Computed values

With harmonic transition-state theory on optB88-vdW//rev-vdW-DF2, we obtain for the reaction MoBr4* + H* → MoBr3* + HBr* on Mo/N-terminated β-Mo2N(001) (remark: the same calculation in rev-vdW-DF2 missed its lab check on barriers; the program warned about an electronic state; close to its periodic image, so may depend on the cell's size; a much lower path may exist; the path's real top is probably higher; probably too high; only an estimate, as no saddle converged; a reactant or product has no intact minimum) a log10 of the forward rate constant in s⁻¹ at 200 °C, per site at unit coverages of -16.6, a log10 of the forward rate constant in s⁻¹ at 300 °C, per site at unit coverages of -11.1 and a log10 of the forward rate constant in s⁻¹ at 400 °C, per site at unit coverages of -7.2. Calculations on a defect pair of interstitial oxygen and a substitutional nitrogen atom in diamond-cubic germanium (Fd-3m) (at the measured lattice, charge +1, Cs symmetry, local vibrational mode: the 5th highest of 5) with r2SCAN meta-GGA yield an isotopic shift in harmonic frequency on replacing the defect's ¹⁴N with ¹⁵N of -10.3 cm-1. Calculations on the band of the Si-Si stretch of Si bonded to three C and Si (mixed with the motion of the slab's own bonds; one mode per cell) at the reacting site after the step Si-H* + SiMe3(NMe2) → Si-SiMe3* + HNMe2 on H-terminated Si0.5Ge0.5(100)-(2×1) (one H per dimer atom) (1.2 nm² supercell) with DFT (PBEsol) (remark: not checked against measurements; one random arrangement of the alloy; the product may have lower forms) yield an I_IR per cell (E ⊥ surface) of 0.1 km/mol. With binary-encounter-Bethe (BEB) theory on G0W0 levels//ωB97X-D3(BJ), we obtain for gaseous SiCpH2 (name: (cyclopentadienyl)dihydridosilicon) (remark: not checked against measurements) an ionization rate constant K_iz for Maxwellian electrons at T_e = 2 eV of 8e-16 m³/s, an ionization rate constant K_iz for Maxwellian electrons at T_e = 3 eV of 5.1e-15 m³/s, an ionization rate constant K_iz for Maxwellian electrons at T_e = 5 eV of 2.8e-14 m³/s and an ionization rate constant K_iz for Maxwellian electrons at T_e = 10 eV of 1.3e-13 m³/s. With RPBE//rev-vdW-DF2, we obtain for the reaction Ir(EtCp)(chd)* → Ir(EtCp)* + chd* on Ir(211) precovered with 5.5 H per nm² (1.82 nm² cell, chd: 1,3-cyclohexadiene) (remark: an adsorbate's ring lies on the surface, and has nearly left its metal; DFT didn't follow the whole path; the saddle is mainly another motion than the bond's breaking) an activation energy from the adsorbed reactant of 1.50 eV. With r2SCAN on HSE06 geometries, we obtain for Mo on Ti's site in tetragonal SrTiO3 (I4/mcm) (charge +1, spin 1/2, about C1 symmetry, nucleus: O with 1 Mo at 1.89 Å, 1 Ti at 2.10 Å and 2 Sr at 2.72 to 2.73 Å, 1.89 Å from the atom with the most spin) (remark: some of the distortion may be the host's own) a ¹⁷O quadrupolar coupling constant C_Q of -0.43 MHz and a local spin population from Voronoi analysis of -0.014 electrons. Calculations on SiH3Cl(ads) on bare monoclinic-phase ZrO2(-111) (coverage 0.75 per nm², reacted: split into SiH3 (on O) and Cl (on Zr), 1 Si-Cl bond opened) with RPBE-D3//r2SCAN+rVV10 (remark: not checked against measurements; other products may be lower) yield a ΔE_ads, reactive, from the gas phase (exothermic < 0) of -1.75 eV. Calculations on a surface W atom (bonded to 10 W, and to Se of the adsorbate; level with the adsorbate-free surface's top heavy atom; one of 3 alike) beside reacted H2Se (split into Se (on W) and 2 × H (on W)) on clean (110) surface of tungsten (surface coverage 0.88 nm⁻²) with r2SCAN+rVV10 (remark: other products may be lower) yield a min. W-W bond distance of 2.68 Å, a longest W–W bond length of 3.34 Å and a distance from surface W to the bonded Se atom of the adsorbate of 2.53 Å. With rev-vdW-DF2, we obtain for the band of the C-C stretch of CH2 bonded to two C (mixed with the bend of CH bonded to two C and Ru; one mode per cell) at the reacting site after the step Ru(chd)(CO)3 → Ru(chd)(CO)2* + CO (chd = 1,3-cyclohexadiene) on low-cristobalite SiO2(101) (single-silanol coverage: 4.9 nm⁻²) (1.6 nm² supercell) (remark: not checked against measurements; the product may have lower forms) an I_IR per cell (E ⊥ surface) of 3.5 km/mol. Calculations on a V_N carrying 2 extra H atoms near the Si3N4 interface with the polar faces of Al0.25Ga0.75N (Al0.25Ga0.75N side of interface 1 with Si3N4 (Al0.25Ga0.75N(0001), metal polarity), distance 1.4 Å) with HISS (remark: one site in one model; a metastable level in HSE06; its depth differs with its charge; the same calculation in HSE06 missed its lab check) yield a +1/0 trap level above the Al0.25Ga0.75N valence band edge of 4.27 eV and a 0/-1 trap level above the Al0.25Ga0.75N valence band edge of 3.86 eV. With r2SCAN meta-GGA, we obtain for an H atom (neighbours Ga at 1.82 Å (which has 4 O), In at 1.87 Å (5 O); nearest O at 2.50 and 2.65 Å) at an O vacancy holding one H (charge 0; as H on metal; the missing O was bonded to 1 In and 2 Ga; nearest metals Ga at 1.7 Å, In at 2.2 Å, Ga at 2.4 Å, Ga at 3.4 Å and Ga at 3.8 Å) in amorphous In-Ga-Zn oxide (In:Ga:Zn = 2:3:1) (remark: not checked against measurements; a learned potential made the glass; this form is never the stable one in HSE06) an isotropic hyperfine coupling a_iso(¹H) of 19.8 MHz, a ¹H hyperfine coupling tensor principal component (smallest in magnitude) of 18.7 MHz, a second-strongest principal hyperfine coupling to the hydrogen-1 nucleus of 19.1 MHz and a principal hyperfine parameter A_ii of ¹H (largest in magnitude) of 21.6 MHz. Calculations on the recoil ejection of Br from the surface of β-Si3N4(0001) with 6.0 NH2 and 6.0 NH per nm², then modified (NH2 replaced by Br: 0.7 per nm²) (6.064 eV primary knock-on atom Br, 0.28 Å deeper than the outermost atom, 1 Br–Si bond to the slab, directed along the normal toward vacuum, 1.50 nm² cell, 0 K, one simulation) with r2SCAN molecular dynamics yield a site-projected magnetic moment of the Br (atomic spheres) at 14.8 fs of 0.00 μ_B, a site-projected magnetic moment of the Br (atomic spheres) at 28.3 fs of 0.00 μ_B, a site-projected magnetic moment of the Br (atomic spheres) at 44.8 fs of 0.00 μ_B, a site-projected magnetic moment of the Br (atomic spheres) at 61.3 fs of 0.00 μ_B and a site-projected magnetic moment of the Br (atomic spheres) at 79.3 fs of 0.00 μ_B. Calculations on an O atom (bonded to 4 Ga at 1.90 to 2.19 Å; 4.8 Å from the defect's centre; 3.5 Å into the β-Ga2O3 from the interface) at an O vacancy (charge +2; 3.1 Å into the β-Ga2O3 from the interface) in a stack of amorphous Al2O3 on β-Ga2O3(-201) with HSE06 ΔSCF (remark: atoms' shifts narrowly missed their lab check; one small model of the interface; the glass has partly ordered) yield a XPS binding-energy shift of O 1s from the same atom's defect-free value of 0.61 eV. Calculations on the reaction NiCp(NO)* → Ni(cyclo[CCHCHCHCH])(NO)* + H* on Al/Ni-terminated NiAl(110) precovered with 22.4 Ni per nm² (0.94 nm² surface supercell) with RPBE//rev-vdW-DF2 (remark: the surface itself rearranges; the layer rearranges into a higher form than its reference, and a lower one may exist) yield an E_a,app (from the gas-phase reactant) of -2.06 eV. With optB88-vdW//rev-vdW-DF2, we obtain for CH3CH2OH* dissociation into CH3CHOH* + H* on the Rh(111) surface at an acac coverage of 1.9 nm⁻² (1.57 nm² cell, acac: acetylacetonate) (remark: not checked against measurements) a ΔE_rxn (species adsorbed separately) of 0.32 eV. Calculations on a vacant Si site near the interface of SiO2 on 4H-SiC(1-100) (depth 1.0 Å on the 4H-SiC side of interface 1, 3C+1O coordination) with HISS (remark: one site in one model; shallow levels aren't counted; the defect moves or rebonds away from this site; includes a wider rearrangement of the stack) yield a thermodynamically stable charge state with E_F at the 4H-SiC valence band maximum of 3 e and a stable charge state at the CBM of 4H-SiC of -1 e.